Computed values

reaction NiCp(NO)(g) + 5 O2(g) → Ni(s) + 5 CO2(g) + 3/2 H2(g) + 1/2 N2(g) + H2O(g); r²SCAN+rVV10//rev-vdW-DF2 (remark: this method missed its lab check, putting depositions too far uphill); ZPE-uncorrected reaction energy (electronic energies only): -22.61 eV; thermodynamic driving force as ΔG of reaction at 200 °C, each gas at 1 bar: -23.81 eV; thermodynamic driving force as ΔG of reaction at 300 °C, each gas at 1 bar: -24.03 eV; thermodynamic driving force as ΔG of reaction at 400 °C, each gas at 1 bar: -24.26 eV
reaction Ru(hfac)2(CO)2(g) + 2 AlH3(N(CH3)3)(g) → Ru(s) + 2 AlH2(hfac)(g) + 2 N(CH3)3(g) + 2 CO(g) + H2(g), hfac: hexafluoroacetylacetonate; optB88-vdW//rev-vdW-DF2 (remark: this method missed its lab check, putting depositions too far uphill); ZPE-uncorrected reaction energy (electronic energies only): 0.16 eV; thermodynamic driving force as ΔG of reaction at 200 °C, each gas at 1 bar: -3.08 eV; thermodynamic driving force as ΔG of reaction at 300 °C, each gas at 1 bar: -3.70 eV; thermodynamic driving force as ΔG of reaction at 400 °C, each gas at 1 bar: -4.31 eV
reaction Ir(hfac)(CO)2(g) + 5 NH3(g) → Ir(s) + 2 CO2(g) + 5 HCN(g) + 5/2 H2(g) + 6 HF(g), hfac: hexafluoroacetylacetonate; rev-vdW-DF2 (remark: this method missed its lab check, putting depositions too far uphill); ZPE-uncorrected reaction energy (electronic energies only): 5.85 eV; thermodynamic driving force as ΔG of reaction at 200 °C, each gas at 1 bar: -1.91 eV; thermodynamic driving force as ΔG of reaction at 300 °C, each gas at 1 bar: -3.29 eV; thermodynamic driving force as ΔG of reaction at 400 °C, each gas at 1 bar: -4.67 eV
deposition of MoSi2(s) from Mo(PF3)6(g) and 8/3 SiH3Cl(g) releasing 2/3 SiCl4(g), 6 PF3(g) and 4 H2(g); optB88-vdW//rev-vdW-DF2 (remark: this method missed its lab check, putting depositions too far uphill); ZPE-uncorrected reaction energy (electronic energies only): 1.71 eV; thermodynamic driving force as ΔG of reaction at 200 °C, each gas at 1 bar: -3.59 eV; thermodynamic driving force as ΔG of reaction at 300 °C, each gas at 1 bar: -4.57 eV; thermodynamic driving force as ΔG of reaction at 400 °C, each gas at 1 bar: -5.55 eV
reaction Cu(hfac)(vtms)(g) + 2 Al(CH3)3(g) → CuAl2(s) + vtms(g) + 11/16 CF2CCHCCF(g) + 63/16 CH3F(g) + 2 CO(g) + 13/8 CH4(g), hfac: hexafluoroacetylacetonate, vtms: vinyltrimethylsilane, SiC5H12; rev-vdW-DF2 (remark: this method missed its lab check, putting depositions too far uphill); ZPE-uncorrected reaction energy (electronic energies only): 4.28 eV; thermodynamic driving force as ΔG of reaction at 200 °C, each gas at 1 bar: -0.12 eV; thermodynamic driving force as ΔG of reaction at 300 °C, each gas at 1 bar: -1.00 eV; thermodynamic driving force as ΔG of reaction at 400 °C, each gas at 1 bar: -1.86 eV
reaction 1/2 [Cu(iPr-amd)]2(g) + 1/2 H2O2(g) → Cu(s) + CH3CH(CH3)NC(CH3)NC(CH3)CH3(g) + H2O(g), iPr-amd: N,N'-diisopropylacetamidinate; optB88-vdW//rev-vdW-DF2 (remark: this method missed its lab check, putting depositions too far uphill); ZPE-uncorrected reaction energy (electronic energies only): -1.14 eV; thermodynamic driving force as ΔG of reaction at 200 °C, each gas at 1 bar: -2.14 eV; thermodynamic driving force as ΔG of reaction at 300 °C, each gas at 1 bar: -2.33 eV; thermodynamic driving force as ΔG of reaction at 400 °C, each gas at 1 bar: -2.52 eV
reaction W(C6H6)2(g) + 12 O3(g) → W(s) + C6H6(g) + 6 CO2(g) + 3 H2(g) + 12 O2(g); rev-vdW-DF2 (remark: this method missed its lab check, putting depositions too far uphill); ZPE-uncorrected reaction energy (electronic energies only): -41.81 eV; thermodynamic driving force as ΔG of reaction at 200 °C, each gas at 1 bar: -48.07 eV; thermodynamic driving force as ΔG of reaction at 300 °C, each gas at 1 bar: -49.32 eV; thermodynamic driving force as ΔG of reaction at 400 °C, each gas at 1 bar: -50.55 eV
reaction 2 Ni(iPr-amd)2(g) + 4 [Al(CH3)2Cl]2(g) → Ni2Al3(s) + 4 Al(iPr-amd)Cl2(g) + Al(CH3)3(g) + 13 CH3(g), iPr-amd: N,N'-diisopropylacetamidinate; optB88-vdW//rev-vdW-DF2 (remark: this method missed its lab check, putting depositions too far uphill); ZPE-uncorrected reaction energy (electronic energies only): 17.05 eV; thermodynamic driving force as ΔG of reaction at 200 °C, each gas at 1 bar: 7.37 eV; thermodynamic driving force as ΔG of reaction at 300 °C, each gas at 1 bar: 5.63 eV; thermodynamic driving force as ΔG of reaction at 400 °C, each gas at 1 bar: 3.92 eV
reaction Co(Me-amd)2(g) + 2 SiH4(g) → CoSi2(s) + 2 CH3CHNCH3(g) + 2 HCN(g) + 5 H2(g), Me-amd: N,N'-dimethylacetamidinate; rev-vdW-DF2 (remark: this method missed its lab check, putting depositions too far uphill); ZPE-uncorrected reaction energy (electronic energies only): 0.90 eV; thermodynamic driving force as ΔG of reaction at 200 °C, each gas at 1 bar: -3.31 eV; thermodynamic driving force as ΔG of reaction at 300 °C, each gas at 1 bar: -4.07 eV; thermodynamic driving force as ΔG of reaction at 400 °C, each gas at 1 bar: -4.83 eV
the reaction 5 Ti(N(CH3)2)4(g) + 6 Si2Cl6(g) → Ti5Si3(s) + 9 SiCl4(g) + 20 CH3NCH2(g) + 10 H2(g); r²SCAN+rVV10//rev-vdW-DF2 (remark: this method missed its lab check, putting depositions too far uphill); ZPE-uncorrected reaction energy (electronic energies only): 28.82 eV; thermodynamic driving force as ΔG of reaction at 200 °C, each gas at 1 bar: 6.94 eV; thermodynamic driving force as ΔG of reaction at 300 °C, each gas at 1 bar: 3.13 eV; thermodynamic driving force as ΔG of reaction at 400 °C, each gas at 1 bar: -0.69 eV
reaction Cu(hfac)(cod)(g) + Al(CH3CH(CH2)CH3)3(g) → CuAl(s) + cod(g) + 1/3 CH3C(CH2)CH3(g) + 14/3 CH2CCH2(g) + 5/3 CO(g) + 1/3 H2O(g) + 6 HF(g), cod: 1,5-cyclooctadiene, hfac: hexafluoroacetylacetonate; r²SCAN+rVV10//rev-vdW-DF2 (remark: this method missed its lab check, putting depositions too far uphill); ZPE-uncorrected reaction energy (electronic energies only): 10.87 eV; thermodynamic driving force as ΔG of reaction at 200 °C, each gas at 1 bar: 0.80 eV; thermodynamic driving force as ΔG of reaction at 300 °C, each gas at 1 bar: -1.08 eV; thermodynamic driving force as ΔG of reaction at 400 °C, each gas at 1 bar: -2.96 eV
reaction ZrBr4(g) + 2 Si2H6(g) → ZrSi2(s) + 2 SiBr2(g) + 6 H2(g); optB88-vdW//rev-vdW-DF2 (remark: this method missed its lab check, putting depositions too far uphill); ZPE-uncorrected reaction energy (electronic energies only): 2.90 eV; thermodynamic driving force as ΔG of reaction at 200 °C, each gas at 1 bar: -0.05 eV; thermodynamic driving force as ΔG of reaction at 300 °C, each gas at 1 bar: -0.60 eV; thermodynamic driving force as ΔG of reaction at 400 °C, each gas at 1 bar: -1.16 eV
Ti(N(CH3)2)4(gas) + 2 SiH4(gas) → TiSi2(solid) + 2 HN(CH3)2(gas) + 2 CH3NCH2(gas) + 4 H2(gas); rev-vdW-DF2 (remark: this method missed its lab check, putting depositions too far uphill); ZPE-uncorrected reaction energy (electronic energies only): 2.11 eV; thermodynamic driving force as ΔG of reaction at 200 °C, each gas at 1 bar: -1.19 eV; thermodynamic driving force as ΔG of reaction at 300 °C, each gas at 1 bar: -1.82 eV; thermodynamic driving force as ΔG of reaction at 400 °C, each gas at 1 bar: -2.46 eV
MoOCl4(g) + 4 Al(CH3)3(g) = Mo(s) + 4 Al(CH3)2Cl(g) + CO(g) + 3 CH4(g); RPBE//rev-vdW-DF2 (remark: this method missed its lab check, putting depositions too far uphill); ZPE-uncorrected reaction energy (electronic energies only): -4.02 eV; thermodynamic driving force as ΔG of reaction at 200 °C, each gas at 1 bar: -5.77 eV; thermodynamic driving force as ΔG of reaction at 300 °C, each gas at 1 bar: -6.13 eV; thermodynamic driving force as ΔG of reaction at 400 °C, each gas at 1 bar: -6.48 eV
the reaction 2 MoF5(g) + 10/3 (CH3)3CNH2(g) → Mo2N(s) + 10/3 CH3C(CH2)CH3(g) + 7/6 N2(g) + 10 HF(g); optB88-vdW//rev-vdW-DF2 (remark: this method missed its lab check, putting depositions too far uphill); ZPE-uncorrected reaction energy (electronic energies only): 5.74 eV; thermodynamic driving force as ΔG of reaction at 200 °C, each gas at 1 bar: -0.93 eV; thermodynamic driving force as ΔG of reaction at 300 °C, each gas at 1 bar: -2.17 eV; thermodynamic driving force as ΔG of reaction at 400 °C, each gas at 1 bar: -3.42 eV
reaction 1/2 [RuF5]2(g) + 6 Al(CH3)3(g) → RuAl(s) + 5 Al(CH3)2F(g) + 8 CH3(g); r²SCAN+rVV10//rev-vdW-DF2 (remark: this method missed its lab check, putting depositions too far uphill); ZPE-uncorrected reaction energy (electronic energies only): 1.37 eV; thermodynamic driving force as ΔG of reaction at 200 °C, each gas at 1 bar: -3.73 eV; thermodynamic driving force as ΔG of reaction at 300 °C, each gas at 1 bar: -4.65 eV; thermodynamic driving force as ΔG of reaction at 400 °C, each gas at 1 bar: -5.56 eV
reaction Ru(hfac)2(CO)2(g) → Ru(s) + 13/2 C(s) + 5/2 CF4(g) + 3 CO2(g) + 2 HF(g), hfac: hexafluoroacetylacetonate; RPBE//rev-vdW-DF2 (remark: this method missed its lab check, putting depositions too far uphill); ZPE-uncorrected reaction energy (electronic energies only): -4.92 eV; thermodynamic driving force as ΔG of reaction at 200 °C, each gas at 1 bar: -9.56 eV; thermodynamic driving force as ΔG of reaction at 300 °C, each gas at 1 bar: -10.45 eV; thermodynamic driving force as ΔG of reaction at 400 °C, each gas at 1 bar: -11.33 eV
reaction Rh(acac)(cod)(g) + 1/2 CH3OH(g) → Rh(s) + cod(g) + Hacac(g) + 1/2 HCHO(g), Hacac: acetylacetone (enol), acac: acetylacetonate, cod: 1,5-cyclooctadiene; rev-vdW-DF2 (remark: this method missed its lab check, putting depositions too far uphill); ZPE-uncorrected reaction energy (electronic energies only): 0.52 eV; thermodynamic driving force as ΔG of reaction at 200 °C, each gas at 1 bar: -0.50 eV; thermodynamic driving force as ΔG of reaction at 300 °C, each gas at 1 bar: -0.70 eV; thermodynamic driving force as ΔG of reaction at 400 °C, each gas at 1 bar: -0.88 eV
reaction Cu(hfac)(vtms)(g) → SiO2(s) + Cu(s) + 33/4 C(s) + 7/4 CH4(g) + 6 HF(g), hfac: hexafluoroacetylacetonate, vtms: vinyltrimethylsilane, SiC5H12; r²SCAN+rVV10//rev-vdW-DF2 (remark: this method missed its lab check, putting depositions too far uphill); ZPE-uncorrected reaction energy (electronic energies only): -8.83 eV; thermodynamic driving force as ΔG of reaction at 200 °C, each gas at 1 bar: -13.00 eV; thermodynamic driving force as ΔG of reaction at 300 °C, each gas at 1 bar: -13.80 eV; thermodynamic driving force as ΔG of reaction at 400 °C, each gas at 1 bar: -14.59 eV
deposition of HfSi2(s) from HfBr4(g) and 8 SiH2I2(g), releasing 4 SiI4(g), 2 SiBr2(g) and 8 H2(g); optB88-vdW//rev-vdW-DF2 (remark: this method missed its lab check, putting depositions too far uphill); ZPE-uncorrected reaction energy (electronic energies only): 3.43 eV; thermodynamic driving force as ΔG of reaction at 200 °C, each gas at 1 bar: 1.04 eV; thermodynamic driving force as ΔG of reaction at 300 °C, each gas at 1 bar: 0.61 eV; thermodynamic driving force as ΔG of reaction at 400 °C, each gas at 1 bar: 0.16 eV
the reaction 9 Cu(dmap)2(g) + 18 [Al(CH3)2Cl]2(g) → Cu9Al4(s) + 18 Al(dmap)Cl2(g) + 14 Al(CH3)3(g) + 30 CH3(g), dmap: 1-dimethylamino-2-propoxide; r²SCAN+rVV10//rev-vdW-DF2 (remark: this method missed its lab check, putting depositions too far uphill); ZPE-uncorrected reaction energy (electronic energies only): 27.09 eV; thermodynamic driving force as ΔG of reaction at 200 °C, each gas at 1 bar: -1.02 eV; thermodynamic driving force as ΔG of reaction at 300 °C, each gas at 1 bar: -6.19 eV; thermodynamic driving force as ΔG of reaction at 400 °C, each gas at 1 bar: -11.28 eV
the reaction Co(iPr-amd)2(g) + 2 BH3(g) → Co(s) + 2 BH2N(C(CH3)(NCH(CH3)2))(CH(CH3)2)(g) + H2(g), iPr-amd: N,N'-diisopropylacetamidinate; r²SCAN+rVV10//rev-vdW-DF2 (remark: this method missed its lab check, putting depositions too far uphill); ZPE-uncorrected reaction energy (electronic energies only): -4.17 eV; thermodynamic driving force as ΔG of reaction at 200 °C, each gas at 1 bar: -4.13 eV; thermodynamic driving force as ΔG of reaction at 300 °C, each gas at 1 bar: -4.13 eV; thermodynamic driving force as ΔG of reaction at 400 °C, each gas at 1 bar: -4.13 eV
reaction 5 Mo(CO)6(g) + 3 SiH4(g) → Mo5Si3(s) + 30 CO(g) + 6 H2(g); r²SCAN+rVV10//rev-vdW-DF2 (remark: this method missed its lab check, putting depositions too far uphill); ZPE-uncorrected reaction energy (electronic energies only): 22.47 eV; thermodynamic driving force as ΔG of reaction at 200 °C, each gas at 1 bar: 2.14 eV; thermodynamic driving force as ΔG of reaction at 300 °C, each gas at 1 bar: -1.71 eV; thermodynamic driving force as ΔG of reaction at 400 °C, each gas at 1 bar: -5.53 eV
reaction Pt(CH3)3Cp(g) + 73/8 O2(g) → Pt(s) + 8 CO2(g) + 19/4 H2(g) + 9/4 H2O(g); rev-vdW-DF2 (remark: this method missed its lab check, putting depositions too far uphill); ZPE-uncorrected reaction energy (electronic energies only): -37.74 eV; thermodynamic driving force as ΔG of reaction at 200 °C, each gas at 1 bar: -40.69 eV; thermodynamic driving force as ΔG of reaction at 300 °C, each gas at 1 bar: -41.19 eV; thermodynamic driving force as ΔG of reaction at 400 °C, each gas at 1 bar: -41.70 eV
reaction Ni(tmeda)Cl2(g) + 3/2 [Al(N(CH3)2)3]2(g) → NiAl(s) + 2 Al(N(CH3)2)2Cl(g) + tmeda(g) + 5 CH3NCH2(g) + 5/2 H2(g), tmeda: tetramethylethylenediamine; r²SCAN+rVV10//rev-vdW-DF2 (remark: this method missed its lab check, putting depositions too far uphill); ZPE-uncorrected reaction energy (electronic energies only): 8.81 eV; thermodynamic driving force as ΔG of reaction at 200 °C, each gas at 1 bar: 1.31 eV; thermodynamic driving force as ΔG of reaction at 300 °C, each gas at 1 bar: -0.03 eV; thermodynamic driving force as ΔG of reaction at 400 °C, each gas at 1 bar: -1.37 eV
reaction 3 HfCl4(g) + 9/2 (CH3)2NNH2(g) → Hf3N4(s) + 9/2 CH3NCH2(g) + 12 HCl(g) + 1/2 NH3(g); r²SCAN+rVV10//rev-vdW-DF2 (remark: this method missed its lab check, putting depositions too far uphill); ZPE-uncorrected reaction energy (electronic energies only): 7.21 eV; thermodynamic driving force as ΔG of reaction at 200 °C, each gas at 1 bar: -0.41 eV; thermodynamic driving force as ΔG of reaction at 300 °C, each gas at 1 bar: -1.66 eV; thermodynamic driving force as ΔG of reaction at 400 °C, each gas at 1 bar: -2.92 eV
the reaction Ti(N(CH3)2)3Cp(g) + 2 SiH3Cl(g) → TiSi(s) + 3 CH3NCH2(g) + SiCl2(g) + 5/2 C2H4(g) + 2 H2(g); r²SCAN+rVV10//rev-vdW-DF2 (remark: this method missed its lab check, putting depositions too far uphill); ZPE-uncorrected reaction energy (electronic energies only): 6.18 eV; thermodynamic driving force as ΔG of reaction at 200 °C, each gas at 1 bar: 1.87 eV; thermodynamic driving force as ΔG of reaction at 300 °C, each gas at 1 bar: 1.04 eV; thermodynamic driving force as ΔG of reaction at 400 °C, each gas at 1 bar: 0.22 eV
reaction 19 W(s) + W((CH3)3CN)2(N(CH3)2)2(g) → 4 W2N(s) + 12 WC(s) + 15 H2(g); optB88-vdW//rev-vdW-DF2 (remark: this method missed its lab check, putting depositions too far uphill); ZPE-uncorrected reaction energy (electronic energies only): -2.78 eV; thermodynamic driving force as ΔG of reaction at 200 °C, each gas at 1 bar: -13.46 eV; thermodynamic driving force as ΔG of reaction at 300 °C, each gas at 1 bar: -14.96 eV; thermodynamic driving force as ΔG of reaction at 400 °C, each gas at 1 bar: -16.47 eV
reaction 11/3 Ni2Al3(s) + Ni(acac)2(g) → 4/3 Al2O3(s) + 25/3 NiAl(s) + 13/2 C(s) + 7/2 CH4(g), acac: acetylacetonate; RPBE//rev-vdW-DF2 (remark: this method missed its lab check, putting depositions too far uphill); ZPE-uncorrected reaction energy (electronic energies only): -13.19 eV; thermodynamic driving force as ΔG of reaction at 200 °C, each gas at 1 bar: -14.42 eV; thermodynamic driving force as ΔG of reaction at 300 °C, each gas at 1 bar: -14.61 eV; thermodynamic driving force as ΔG of reaction at 400 °C, each gas at 1 bar: -14.80 eV
overall deposition reaction MoF5(g) + 5/3 NH3(g) → MoN(s) + 1/3 N2(g) + 5 HF(g); rev-vdW-DF2 (remark: this method missed its lab check, putting depositions too far uphill); ZPE-uncorrected reaction energy (electronic energies only): 0.88 eV; thermodynamic driving force as ΔG of reaction at 200 °C, each gas at 1 bar: -0.74 eV; thermodynamic driving force as ΔG of reaction at 300 °C, each gas at 1 bar: -1.04 eV; thermodynamic driving force as ΔG of reaction at 400 °C, each gas at 1 bar: -1.34 eV